{"formula": "TaCoSi2", "sg": "No. 64", "xc": "DFT-r2SCAN", "mass per unit volume [g cm⁻³]": 9.58, "energy above the lowest-energy combination of other phases [meV/atom]": 27, "cohesion energy [eV/atom]": 6.03, "DOS at E_F [per eV per atom]": 0.39}
{"formula": "Mn2FeS3", "sg": "No. 193", "xc": "DFT-r2SCAN", "mass per unit volume [g cm⁻³]": 4.44, "cohesion energy [eV/atom]": 4.18}
{"formula": "ZnMnO2", "sg": "No. 156", "xc": "DFT-r2SCAN", "mass per unit volume [g cm⁻³]": 5.11, "energy above the lowest-energy combination of other phases [meV/atom]": 21, "cohesion energy [eV/atom]": 4.35}
{"formula": "Ti3C2", "sg": "P-3m1", "xc": "DFT-r2SCAN", "mass per unit volume [g cm⁻³]": 4.61, "cohesion energy [eV/atom]": 6.70, "DOS at E_F [per eV per atom]": 0.589}
{"formula": "AlF", "sg": "No. 150", "xc": "DFT-r2SCAN", "mass per unit volume [g cm⁻³]": 2.98, "energy above the lowest-energy combination of other phases [meV/atom]": 63, "cohesion energy [eV/atom]": 4.75, "DOS at E_F [per eV per atom]": 0.11}
{"formula": "Sc2Ge2Te5", "sg": "C2/m", "xc": "r²SCAN+rVV10", "mass per unit volume [g cm⁻³]": 5.67, "energy above the lowest-energy combination of other phases [meV/atom]": 57, "cohesion energy [eV/atom]": 4.00}
{"formula": "La2AlSe5", "sg": "No. 14", "xc": "r²SCAN+rVV10", "mass per unit volume [g cm⁻³]": 5.85, "energy above the lowest-energy combination of other phases [meV/atom]": 46, "cohesion energy [eV/atom]": 5.00}
{"formula": "Pd5B", "sg": "No. 14", "xc": "DFT-r2SCAN", "mass per unit volume [g cm⁻³]": 10.86, "energy above the lowest-energy combination of other phases [meV/atom]": -3, "cohesion energy [eV/atom]": 4.68, "DOS at E_F [per eV per atom]": 0.31}
{"formula": "LaGeO2(PO4)", "sg": "No. 14", "xc": "r²SCAN+rVV10", "mass per unit volume [g cm⁻³]": 4.69, "energy above the lowest-energy combination of other phases [meV/atom]": 162, "cohesion energy [eV/atom]": 5.92}
{"formula": "LaPaB8", "sg": "No. 136", "xc": "DFT-PBEsol", "mass per unit volume [g cm⁻³]": 7.29, "energy above the lowest-energy combination of other phases [meV/atom]": 25, "DOS at E_F [per eV per atom]": 0.37}
{"formula": "ScZn2Ge3", "sg": "No. 166", "xc": "DFT-r2SCAN", "mass per unit volume [g cm⁻³]": 5.52, "energy above the lowest-energy combination of other phases [meV/atom]": 122, "cohesion energy [eV/atom]": 3.30, "DOS at E_F [per eV per atom]": 0.39}
{"formula": "HgCd3Te4", "sg": "No. 215", "xc": "r²SCAN+rVV10", "mass per unit volume [g cm⁻³]": 6.28, "energy above the lowest-energy combination of other phases [meV/atom]": 4, "cohesion energy [eV/atom]": 2.25}